{"formula": "amorphous InGaZnO4 (cooled at 3 K/ps)", "case": "O atom (bonded to 1 Ga and 3 Zn; to 2 Ga and 2 Zn without the defect; 2.49 Å from the defect) at an O vacancy holding one H (charge -1; as H on metal; the missing O was bonded to 2 Ga and 2 Zn; nearest metals Zn at 1.3 Å, Zn at 1.6 Å, Ga at 2.3 Å, In at 2.8 Å and Ga at 3.2 Å)", "xc": "r²SCAN", "remark": "not checked against measurements; a learned potential made the glass; it may ionize in a larger cell; metals trap two of the electrons, and in HSE06 such forms are almost never as stable as charge +1; without the cell's charged background, about 0.2 eV higher per unit of positive charge; with the core hole its sign may differ", "initial-state contribution to the O 1s binding energy shift from the average over O atoms in the defect-free film [eV]": -0.19, "O 1s binding energy shift in the initial-state approximation, relative to the same atom without the defect [eV]": -0.34}